{"formula": "Hf2NiRuSb2 (0 0 1) surface", "sg": "I-42d, no. 122", "case": "Ru (out of NiRu) termination above Hf2Sb2, from the bulk band edges", "xc": "DFT (r2SCAN)", "ionization energy [eV]": 3.96}